Simulation summary

| Formula | Space group | System | Functional | Remark | Result |
|---|---|---|---|---|---|
| zinc-blende GaAs | F-43m | Sn on Ga's site next to interstitial H, charge +1, spin 1/2, about C3v symmetry, nucleus: Ga with 4 As at 2.44 to 2.48 Å and 1 H at 2.74 Å, 4.1 Å from the atom with the most spin, mean of 3 alike | HSE06 | this charge is never the stable one | Voronoi spin population of the atom 0.013 electrons; s-orbital spin population in the atom's PAW sphere 0.004 electrons; integrated p spin density inside the atomic PAW sphere 0.007 electrons; atomic d spin population ρ_d (PAW sphere) 0.001 electrons |
| cubic S3 Se1 Zn4 | P-43m, No. 215 | Pt atom occupying a Zn lattice site, chemically ordered alloy | DD-RSH-CAM | spin-orbit coupling matters here, and is left out; less sure for a partly filled d or f shell; a charge may not be stable | transition level ε(2+/+) measured from the VBM 0.03 eV; transition level ε(2+/+) measured down from the CBM 3.67 eV |
| interstitial hydrogen in amorphous indium gallium zinc oxide (In:Ga:Zn = 2:3:1) | - | S2 (174-atom structural model) | HSE06 (relaxed in HSE06) + transition-state theory with r2SCAN prefactors | a learned potential made the glass; the activation energy is too high, to judge by measurements | lg(D / cm² s⁻¹) at 100 °C for q = +1 -21.7; lg(D / cm² s⁻¹) at 200 °C for q = +1 -17.4 |
| amorphous In-Ga-O with In:Ga = 2:1 | - | O atom (bonded to 3 In and 1 Ga; 2.58 Å from the defect) at an O vacancy holding one H (charge +1; as H on metal; the missing O was bonded to 2 In and 1 Ga; nearest metals Ga at 1.9 Å, In at 2.1 Å, In at 2.4 Å, Ga at 3.0 Å and In at 3.1 Å) | HSE06 on r2SCAN geometries | such values missed their lab check; a learned potential made the glass | ¹⁷O quadrupolar coupling constant C_Q 1.81 MHz |
| reactant complex of the gas-phase protolysis NbH3Cp2 + HCOOH → NbH2(HCOO)Cp2 + H2 | - | singlet state | PBE0-D3(BJ)//ωB97X-D3(BJ) | not checked against measurements | enthalpy relative to the separated reactants at 298 K -39.2 kJ/mol |
| Al/Ta co-substituted Pca2₁ Hf0.5Zr0.5O2 (Al on 6.25% of cation sites, Ta on 6.25% of cation sites) | - | epitaxial constraint: polar phase (001), biaxial strain +2%, orientation of lowest energy for this phase, 1 SQS, Hf14Zr14Al2Ta2O64 | r2SCAN+rVV10 | not checked against measurements | smallest pseudocubic lattice constant 4.952 Å; intermediate pseudocubic lattice constant 5.098 Å; longest pseudocubic lattice parameter 5.357 Å |
| non-crystalline In–Ga–Zn oxide with [In]:[Ga]:[Zn] = 4:1:1 | - | O atom (bonded to 1 In, 1 Ga and 1 Zn; 3.24 Å from the defect) at an O vacancy holding one H (charge -1; as H on metal; the missing O was bonded to 3 In and 1 Zn; nearest metals In at 1.9 Å, Zn at 2.2 Å, In at 2.3 Å, In at 2.5 Å and Ga at 3.2 Å) | r²SCAN | such values missed their lab check; a learned potential made the glass; it may ionize in a larger cell; metals trap two of the electrons, and in HSE06 such forms are almost never as stable as charge +1 | ¹⁷O quadrupolar coupling constant C_Q 5.07 MHz; EFG asymmetry parameter η 0.43 |
| bilayer of PtSSe (Se-Pt-S from the bottom) on PtSSe (S-Pt-Se from the bottom) sliding from AbC AcB to AbC BaC stacking | - | stacking sequence read from the bottom up, capital letters denote anions | optB86b-vdW | the same calculation in r2SCAN+rVV10 missed its lab check; sensitive to the choice of valence shells | domain wall width w_shear (FK model) 2.98 nm |
| B1 MgO | - | Au atom occupying a Mg lattice site, charge 0, spin 1/2, about D4h symmetry, nucleus: O with 5 Mg at 1.93 to 2.10 Å and 1 Au at 2.36 Å, 2.36 Å from the atom with the most spin, mean of 2 alike | r2SCAN on HSE06 geometries | in a test radical the isotropic part was over 25% off the all-electron value | Fermi contact hyperfine coupling a_iso of ¹⁷O 11.5 MHz; anisotropic ¹⁷O hyperfine coupling constant b (A∥ = a + 2b) 1.34 MHz |
| wurtzite GaN | - | N interstitial neighboring a Fe atom occupying a Ga lattice site, ground-state structure at each charge state q | r²SCAN | not checked against measurements | lowest principal value of the elastic dipole tensor for q = -1, E_F = E_VBM (positive = expansive) 9.5 eV; intermediate principal value of the elastic dipole tensor (positive = expansive) for charge state -1, Fermi level at the VBM 12.1 eV; P_1 in the -1 charge state for E_F = E_v (elastic dipole principal values ordered P_1 ≥ P_2 ≥ P_3, positive for dilatation of the crystal) 15.0 eV |
| clean Ge(001)-(2×1) apart from the reaction site | - | reaction SiHCl2* → SiHCl* + Cl* (decomposition of an adsorbed fragment; the group's Cl moves to a surface Ge atom that is bonded to its site, and its Si atom bonds to a surface Ge atom that is bonded to its site) at neighbouring atoms of two dimers in one row (Ge-SiHCl2 and Ge-H), 2.56 nm² surface cell | r2SCAN+rVV10 | this method missed its lab check on barriers; a state with two lone dangling bonds may have a lower, spin-polarized form; the reference surface relaxed to a lower form | activation barrier 0.92 eV; ΔE‡_rev 0.58 eV |
| non-crystalline In–Ga–Zn oxide with [In]:[Ga]:[Zn] = 1:3:2 | - | O atom (neighbours Zn at 1.98 Å (which has 5 O), In at 2.05 Å (5 O), In at 2.14 Å (6 O), In at 2.21 Å (6 O)), defect-free quenched configuration #6, spectral broadening 1 eV, measured ZnO peak used as the energy calibration standard | r2SCAN with half a core hole | such values missed their lab check; a learned potential made the glass | E_onset (O K-edge, σ = 0.25 Mb) 531.97 eV; E_centroid (O K-edge XAS, 528–548 eV) 538.95 eV; energy of the 1st of 3 peaks in the oxygen K-edge X-ray absorption spectrum 534.0 eV; hν at the 2nd of 3 O K-edge absorption maxima 537.5 eV; position of the 3rd of 3 oxygen K-edge X-ray absorption peaks 540.3 eV |
| TiSi2 | Cmcm | S migration by the interstitial mechanism, on the way S takes a site of Si and pushes that atom out, in the slowest direction, along [010] | PBEsol + harmonic transition-state theory on rescaled r2SCAN geometries and vibrations | not checked against measurements; an unconverged hop may be higher; most of the impurity would be trapped at vacancies, so a measured diffusivity would be lower | log₁₀ D (D in m²/s) at 100 °C -25.2; log₁₀ D (D in m²/s) at 400 °C -16.9; log₁₀ D (D in m²/s) at 800 °C -13.1; apparent activation energy of the diffusion coefficient at 400 °C 1.37 eV; base-10 logarithm of the Arrhenius prefactor for diffusion in m²/s at 400 °C -6.6 |
| CH3CH2I(a) → CH3CHI(a) + H(a) on the Mo(110) surface with a preadsorbed oxygen density of 10.7 atoms/nm² | - | surface cell area 1.12 nm² | optB88-vdW//rev-vdW-DF2 | the same calculation in rev-vdW-DF2 missed its lab check on clean surfaces' barriers; the layer has a lower arrangement that the search missed; the layer rearranges into a higher form than its reference, and a lower one may exist; further bonds break past the saddle | forward barrier E_a,fwd, referenced to the adsorbed reactant 1.29 eV |
| non-crystalline In–Ga–Zn oxide with [In]:[Ga]:[Zn] = 3:2:1 | - | Zn atom (bonded to 4 O; 3.75 Å from the defect) at an O vacancy (charge 0; the missing O was bonded to 1 In, 1 Ga and 1 Zn; nearest metals Zn at 1.6 Å, Ga at 1.6 Å, In at 2.2 Å, Ga at 3.2 Å and Ga at 3.7 Å) | LAK on r2SCAN geometries | such values missed their lab check; a learned potential made the glass | C_Q (e²qQ/h) of ⁶⁷Zn -18.2 MHz |
| uncovered (0001) face of ruthenium | - | C atom (bonded to 2 H and 2 C) of intact adsorbed Si(nPr)(OMe)3, adsorbed at an areal density of 0.63/nm² | r2SCAN ΔSCF on r2SCAN+rVV10 geometries | not checked against measurements | core-level C 1s binding-energy shift (relative to C bonded to 2 H and 2 C in gaseous Si(nPr)(OMe)3, after adding the adsorbate-free surface's work function) -0.62 eV; initial-state part of the C 1s shift (relative to C bonded to 2 H and 2 C in gaseous Si(nPr)(OMe)3, after adding the adsorbate-free surface's work function) 1.34 eV; final-state (screening) part of the C 1s shift (relative to C bonded to 2 H and 2 C in gaseous Si(nPr)(OMe)3, after adding the adsorbate-free surface's work function) -1.96 eV |
| XeF2 on unpassivated, bare Pd(111) | - | coverage 0.95 per nm², reacted: split into Xe (on Pd) and 2 × F (on Pd), 2 Xe-F bonds opened | vdW-DF2 | the same calculation in r2SCAN+rVV10 missed its lab check; other products may be lower | ΔE_ads, reactive, from the gas phase (exothermic < 0) -3.30 eV |
| H-terminated AlN(0001) apart from the reaction site | - | reaction GeH4(g) + NH2* → NH(GeH3)* + H2(g) (exchange with a surface group; the two bonds swap partners) at a surface Al atom, fractional H surface coverage 0.75, Al-H at a neighbouring site, slab supercell with 1.00 nm² surface area per side | transition-state theory on r2SCAN+rVV10 | not checked against measurements; a higher saddle may lie on the way; a lower path may exist; the surface rearranged as it relaxed | base-10 logarithm of the per-site rate (s⁻¹, per free site) of barrier crossing from the gas at 1 Torr and 1100 °C -6.0; base-10 logarithm of the per-site rate (s⁻¹, per free site) of barrier crossing from the gas at 1 Torr and 1350 °C -4.5; base-10 logarithm of the per-site rate (s⁻¹, per free site) of barrier crossing from the gas at 1 Torr and 1600 °C -3.3; log k (base 10, s⁻¹) referenced to the adsorbed state, T = 1100 °C -0.1; log k (base 10, s⁻¹) referenced to the adsorbed state, T = 1350 °C 1.8; log k (base 10, s⁻¹) referenced to the adsorbed state, T = 1600 °C 3.2 |
| reaction Al(CH3CH(CH2)CH3)Cl2* → Al(CH3CH(CH2)CH3)Cl* + Cl* on Al-terminated D023-ZrAl3(110) | - | - | rev-vdW-DF2 | this method puts whole depositions too far uphill | reaction energy for separately adsorbed reactants and products -0.01 eV |
| hexagonal C1 W1 | P-6m2, No. 187 | Ge diffusing by the vacancy mechanism, substituting for W, as a complex with a vacant W site | r²SCAN | - | QTAIM (Bader) net atomic charge of Ge at the saddle point 1.01 e; local magnetic moment on Ge in the transition state 0 μB; saddle-point relaxation volume 2.1 Å3; d_min(Ge-C) at the TS 2.17 Å; d_min(Ge-W) at the TS 2.66 Å |
| CH3CH2OH* → CH2CH2OH* + H* step on an Ir(111) slab with 2.5 Me-amd per nm² already adsorbed | - | 1.61 nm² cell, Me-amd: N,N'-dimethylacetamidinate | harmonic transition-state theory on RPBE//rev-vdW-DF2 | - | log10 of the rate constant of the forward reaction in s⁻¹ at 200 °C -2.1; log10 of the rate constant of the forward reaction in s⁻¹ at 300 °C 0.4; log10 of the rate constant of the forward reaction in s⁻¹ at 400 °C 2.1; log₁₀(k_−1/s⁻¹), reverse step, per site with θ = 1 for each reacting adsorbate, T = 300 °C 9.2 |
| TiBr4 adsorbed on Si(111), with one H on each top Si atom | - | coverage 0.87 per nm², intact | ωB97M-V//r2SCAN+rVV10 | not checked against measurements | adsorbate binding energy E_b (more negative = stronger binding) -0.45 eV |
| B1 PbS | - | B atom occupying a Pb lattice site | HSE06 + a hydrogenic model with r2SCAN's band mass | spin-orbit coupling matters here, and is left out; this method missed its lab check | transition level ε(+/0) measured from the VBM 0.80 eV; transition level ε(+/0) measured down from the CBM 0.00 eV |
| glassy MgAl2O4 | - | one Kr atom, lowest-energy solute site in one amorphous cell, centred 0.26 Å from the nearest atom of the solute-free host, minimum solute–host separation r(Kr–Mg) = 2.60 Å | r2SCAN on r2SCAN+rVV10 geometries | not checked against measurements; a learned potential made the glass; bonds of the glass change | E_sol (vs. free gas, < 0 if bound) 3.09 eV |